Simulation summary

| Crystal | Symmetry | Case | Theory | Remark | Result | experimental value |
|---|---|---|---|---|---|---|
| Al2Tl2Sb2O7 | P-3m1 | - | DD-r2SCANH with spin-orbit coupling | - | DD-r2SCANH minimum direct gap minus fundamental gap 0.15 eV | - |
| V2SrTl4O8 | R-3m | - | r2SCAN+rVV10 | - | ΔHf -2.12 eV/atom | - |
| Lu(BF4)F2 | Pca21 | - | r2SCAN | - | net magnetic moment μ 0.00 μB/atom | - |
| K2TiO3 (potassium metatitanate) | Cmcm | - | an independent-particle absorption spectrum (r2SCAN, shifted to HSE06's gap) | - | optical absorption edge taken at α = 1 μm⁻¹ 5.23 eV; IPA optical dielectric constant 3.18; Abbe number 36.3; polarization anisotropy of the absorption onset 0.92 eV; linear absorption coefficient at a wavelength of 240 nm 0.00 per μm; calculated absorption onset offset E_onset − Eg 0.03 eV | - |
| ScKTe2 | I4/mcm | - | r2SCAN+rVV10 | - | calculated density 4.07 g/cc; E_coh per atom 3.86 eV/atom | - |
| elpasolite InNaK2F6 | - | - | HSE06 | - | calculated smallest direct gap 7.83 eV | - |
| Be2PtRh | Fm-3m | - | r2SCAN | - | Drude plasma frequency calculated with r2SCAN 7.42 eV; r2SCAN resistivity of a square wire of width 8 nm at 300 K 14.1 μΩ-cm; phonon-limited resistivity at 77 K from the Ziman formula (r2SCAN) 0.28 μΩ-cm; r2SCAN relative temperature coefficient of the electron-phonon resistivity, d(ln ρ)/dT, at 300 K 0.43 % per K; Drude momentum relaxation time at T = 300 K calculated with r²SCAN 32.3 fs; resistivity anisotropy ρ_max/ρ_min (r2SCAN) 1 | - |
| α-strontium metatantalate | - | - | r2SCAN | - | εs 46.5 | SrTa2O6 (phase not stated): static permittivity 110 |
| KNbO2F | P4/mmm | - | r2SCAN+rVV10 | - | minimum ħω_p over polarizations 0.15 eV; flat-surface solar absorptance 47 %; localised surface plasmon Q factor (−ε1/ε2) for 633 nm light 3.26; power reflection coefficient at 633 nm 56 %; visible light transmittance of a film 10 nm thick 98 %; ΔR between polarizations at 633 nm 81 points | - |
| RbAlMo2O8 (rubidium aluminium molybdate) | P-3m1 | - | r2SCAN+rVV10 | - | mean atomic volume 16.2 Å³ per atom | - |
| Rh6LaSi4 | P-6m2 | - | r2SCAN, harmonic | - | lowest zone-center optical phonon frequency from r2SCAN (imaginary modes shown as negative) 106 cm⁻¹; r2SCAN frequency of the highest-lying Γ phonon before the LO-TO correction 388 cm⁻¹; lowest r2SCAN vibrational frequency among modes that double the unit cell (negative for an imaginary mode) 73 cm⁻¹; r2SCAN imaginary soft-mode frequency (most negative value, 0 if none) 0 cm⁻¹; ω_max (r2SCAN) 388 cm⁻¹; ⟨ωph⟩ (r2SCAN) 219 cm⁻¹ | - |
| BaKGeP2 | Fmmm | - | r2SCAN | - | ΔHf -0.76 eV/atom | - |
| PbSnTe4 | P3m1 | compare: mixture | PBEsol | - | volume calculated with the PBEsol functional 31.15 Å³ per atom; PBEsol formation energy -0.108 eV/atom | - |
| In4MgLi | P4/mmm | - | PBE | - | calculated density 5.69 g/cc; energy relative to the most stable decomposition products 0 meV atom⁻¹; E_coh per atom 2.19 eV/atom; electronic density of states at the Fermi level N(EF) 0.46 per eV per atom | - |
| InPbBr3 | Cmcm | - | r2SCAN, averaged at 300 K | - | ⟨mh*⟩ 1.279 m_0 | - |
| Au3K3As2 | R-3m | - | r2SCAN+rVV10 | - | calculated density 6.66 g/cc; energy relative to the most stable decomposition products -53 meV atom⁻¹; E_coh per atom 3.08 eV/atom | - |
| Pb2Tl2O3 | I213 | - | r2SCAN+rVV10 | - | ΔHf -0.94 eV/atom | - |
| Tl4Pd4Ca3 | I-43m | - | r2SCAN | - | calculated E_gap 0.00 eV | - |
| ZnCd2Li2 | P4/m | - | r2SCAN, for the best-conducting or the mean polarisation | - | first plasmon energy Ep (best-conducting or mean polarisation) 9.10 eV | - |
| Na7InS3 | I4/mmm | wavelength: 633, thickness: 10 | PBEsol | - | ΔR between polarizations at 633 nm 4 points | - |
| Tl3VO4 | Imm2 | - | HSE06 | - | calculated E_gap 3.37 eV | - |
| Pt2Ba | P6/mmm | - | r2SCAN | - | calculated density 11.28 g/cc; energy relative to the most stable decomposition products 17 meV atom⁻¹; E_coh per atom 5.31 eV/atom; electronic density of states at the Fermi level N(EF) 0.11 per eV per atom | - |
| Hf2AcRbO6 | Pmn21 | - | r2SCAN | - | calculated E_gap 4.40 eV | - |
| CdNaAs | P4/nmm | - | r2SCAN+rVV10 | - | calculated density 5.02 g/cc; energy relative to the most stable decomposition products 25 meV atom⁻¹; E_coh per atom 2.31 eV/atom | - |
| Ta2ZrMgO8 | C2/c | - | r2SCAN | - | ΔHf -3.29 eV/atom | - |
| Th5CuPO9 | P-3m1 | temperature: 300 | r2SCAN | - | average lattice thermal conductivity κL at 300 K without isotope scattering (Boltzmann transport equation, r2SCAN) 7.78 W/(m K); relative weight of four-phonon processes in the scattering of heat-conducting phonons at 300 K (r2SCAN Boltzmann transport) 6 %; κ-weighted median phonon MFP (r2SCAN, BTE, 300 K) 28.4 nm | - |
| AgYBaS3 | C2/m | - | HSE06 | - | calculated E_gap 1.87 eV | - |
| C15 CaAl2 | Fd-3m | - | isotropic Eliashberg theory in PBEsol | - | isotropic Eliashberg Tc 0.0 K | - |
| Cu2KS2 | P42/m | - | r2SCAN+rVV10, for the best-conducting or the mean polarisation | above a zero of ε1 at 0.60 eV that is too damped to count | first plasmon energy Ep (best-conducting or mean polarisation) 2.20 eV | - |
| K2TiGeSe4 | Fddd | - | HSE06 | - | calculated E_gap 2.53 eV | - |
| TlPd2Se3 | R-3m | - | r2SCAN+rVV10 | - | εs 22.0 | - |
| Mo6CaS8 | R-3 | - | r2SCAN | - | flat-surface solar absorptance 63 %; localised surface plasmon Q factor (−ε1/ε2) for 633 nm light 0.00; power reflection coefficient at 633 nm 43 %; visible light transmittance of a film 10 nm thick 26 %; ΔR between polarizations at 633 nm 2 points; median-to-maximum ratio of the plasma frequencies along the three principal axes 0.89 | - |